Computed values

formula  system  functional  remark  result
metal-ferroelectric-metal stack of (001)-oriented P4mm BaTiO3 and Pt(001) electrodes at zero bias  13 cation planes thick, ending in BaO, fcc Pt strained to fit the film, abrupt single-domain model, planes counted from the interface that the polarization points away from  r2SCAN+rVV10  not checked against measurements  out-of-plane polar offset Δz(cation–anion) at cation plane 7 0.15 Å; out-of-plane polar offset Δz(cation–anion) at cation plane 8 0.16 Å; out-of-plane polar offset Δz(cation–anion) at cation plane 9 0.16 Å; out-of-plane polar offset Δz(cation–anion) at cation plane 10 0.16 Å; out-of-plane polar offset Δz(cation–anion) at cation plane 11 0.16 Å; out-of-plane polar offset Δz(cation–anion) at cation plane 12 0.15 Å
gaseous Ni(PF3)3  -  PBE0-D3(BJ)  -  central-atom-to-ligand Ni-P distance 2.073 Å; central Ni atomic charge from intrinsic atomic orbitals 0.04 e; atoms-in-molecules (AIM) charge of the central Ni atom 0.02 e